Simulation summary

According to HSE06, Li on Ga's site next to Mn on Ga's site in wurtzite GaN (space group P63mc) (charge -2, spin 2, about Cs symmetry, nucleus: Ga with 4 N at 1.93 to 1.96 Å, 3.23 Å from the atom with the most spin, mean of 2 alike) (remark: the isotropic part lacks core polarization) has an isotropic ⁶⁹Ga hyperfine coupling a of 12.4 MHz and an axial ⁶⁹Ga hyperfine coupling b (A∥ = a + 2b) of 0.72 MHz.